With PBEsol+D3(BJ), we obtain for Mg2BeS3 (space group Cc) an E$_{f}$ of -1.3 eV/atom.
With r²SCAN, we obtain for KLaHf2O6 (space group C2/m) an avg. NN distance at the Hf site (5 neighbors) of 2.037 Å.
Calculations on NbRu$_{3}$Al$_{2}$ (space group No. 65) with PBEsol yield a polycrystalline P-wave velocity of 6.601 km/s, a shear sound speed (polycrystalline) of 3.586 km/s and an elastic Debye temperature θ$_{D}$ of 494.4 K.
With r²SCAN+SOC, we obtain for CdPbBi2 (space group I-42d) a density of electronic states g(E) within roughly 0.2 eV on either side of the Fermi level of 0.193 states/eV per atom.
Calculations on Mg4SnC2Sb (space group P-6m2) with PET-OMAD-S (machine-learned potential) (remark: without LO-TO splitting) yield a top zone-centre optical mode of 501 1/cm.
With MN12-SX, we obtain for KLiBe$_{2}$Sb$_{2}$ (space group No. 164) (same cell size and shape as KLiBe$_{2}$As$_{2}$) a calculated VBM–CBM gap of 0.0 eV.
With r²SCAN, we obtain for Ag$_{2}$InGaSeTe$_{3}$ (space group No. 1) (P = 2 GPa) a lowest zone-center optical phonon frequency (negative if imaginary) of 20.28 1/cm.
Calculations on Bi2Sb2SSeTe4 (space group Cm) (+1% uniaxial strain along [001]) with DD-r²SCANH yield a calculated VBM–CBM gap of 0.7 eV.